DFT results

ordered TiW₀.₅Mo₀.₅C₂ (P2/m) was studied in r²SCAN, where its electronic density of states near the Fermi level (within about 0.2 eV) equals 0.299 states/eV per atom.
Within r²SCAN, iron monosilicide (P6/mmm) (constrained to the FeGe lattice) is found to have a net magnetization of 1.06 μB/atom. Measurements on unstrained FeSi (phase not stated) find a saturation moment per atom of 0.1 μB (5 K, disordered alloy, per Fe atom, magnetisation measurements).
BaAuAlGe2 (I4mm) was studied in GGA-PBEsol, where its minimum optical phonon frequency ω_min at the Γ point (imaginary modes negative) equals 78.48 cm^-1, its 300 K lattice-scattering resistivity in the basal plane equals 12.21 uOhm cm, its ρph(300 K) along c equals 23.60 uOhm cm, its electron-phonon coupling constant λ equals 0.370 and its electron MFP at room temperature equals 11.02 nm.
Within HSE12, Ta₂NbIn (P4/mmm) (constrained to the Zr₂NbIn lattice) is found to have a calculated band-gap energy of 0.00 eV.